Simulation summary

Zn2Te3O8 in C2/c, gap: HSE06, wavelength: 589, thickness: 500 by r2SCAN with independent particles and HSE06's gap -> variation of the optical absorption onset with polarisation 0.18 eV, α at λ = 589 nm 0.00 per μm, theoretical maximum solar cell efficiency for a film 500 nm thick 0.0 %, independent-particle electronic dielectric constant 3.91, Abbe number 27.7
CaMg2N2 in P-3m1, gap: HSE06, wavelength: 405, thickness: 500 by r2SCAN with independent particles and HSE06's gap -> variation of the optical absorption onset with polarisation 0.08 eV, α at λ = 405 nm 0.00 per μm, theoretical maximum solar cell efficiency for a film 500 nm thick 2.2 %, independent-particle electronic dielectric constant 4.85, Abbe number 15.1
quadruple perovskite LaCu3Cr4O12 by r2SCAN+U with independent particles and r2SCAN+U's gap -> variation of the optical absorption onset with polarisation 0.00 eV, independent-particle electronic dielectric constant 14.20, α at λ = 589 nm 8.01 per μm, theoretical maximum solar cell efficiency for a film 30 nm thick 10.1 %
Ag2HgGeTeS3 in Cm, gap: own, wavelength: 2000, thickness: 500 by r2SCAN with independent particles and r2SCANh's gap -> variation of the optical absorption onset with polarisation 0.46 eV, α at λ = 2000 nm 0.00 per μm, theoretical maximum solar cell efficiency for a film 500 nm thick 22.3 %, independent-particle electronic dielectric constant 8.08
BiCuP2Se6 in R-3, gap: HSE06, wavelength: 589, thickness: 500 by r2SCAN+rVV10 with independent particles and HSE06's gap -> variation of the optical absorption onset with polarisation 0.11 eV, α at λ = 589 nm 0.00 per μm, theoretical maximum solar cell efficiency for a film 500 nm thick 15.2 %, independent-particle electronic dielectric constant 9.26
FeTiO3 in P-1 by r2SCAN+U with independent particles and r2SCAN+U's gap -> variation of the optical absorption onset with polarisation 0.02 eV, independent-particle electronic dielectric constant 5.73, α at λ = 589 nm 4.26 per μm, theoretical maximum solar cell efficiency for a film 30 nm thick 6.2 %
stannite-type CuZn2InS4 by r2SCAN+rVV10 with independent particles and HSE06's gap -> variation of the optical absorption onset with polarisation 0.12 eV, independent-particle electronic dielectric constant 6.01, theoretical maximum solar cell efficiency for a film 500 nm thick 19.5 %, α at λ = 589 nm 0.65 per μm
AgPS in Pnma, gap: HSE06, wavelength: 589, thickness: 500 by r2SCAN with independent particles and HSE06's gap -> variation of the optical absorption onset with polarisation 0.79 eV, α at λ = 589 nm 2.71 per μm, theoretical maximum solar cell efficiency for a film 500 nm thick 21.8 %, independent-particle electronic dielectric constant 8.36
Na3Cu2FeO6 in C2/m by r2SCAN+U with independent particles and r2SCAN+U's gap -> variation of the optical absorption onset with polarisation 0.33 eV, independent-particle electronic dielectric constant 6.78, α at λ = 589 nm 24.85 per μm, theoretical maximum solar cell efficiency for a film 30 nm thick 7.5 %
SbSiTe3 in R-3 by r2SCAN with independent particles and HSE06's gap -> variation of the optical absorption onset with polarisation 0.13 eV, independent-particle electronic dielectric constant 13.64
tetradymite-type Sb2Te2Se in R-3m by r2SCAN+D4 with independent particles and HSE06's gap -> variation of the optical absorption onset with polarisation 0.06 eV, theoretical maximum solar cell efficiency for a film 500 nm thick 8.1 %, independent-particle electronic dielectric constant 27.89, α at λ = 589 nm 72.79 per μm
Cd3Te2Se in Cc by r2SCAN with independent particles and HSE06's gap -> variation of the optical absorption onset with polarisation 0.05 eV, independent-particle electronic dielectric constant 6.88, theoretical maximum solar cell efficiency for a film 500 nm thick 30.0 %, α at λ = 589 nm 5.19 per μm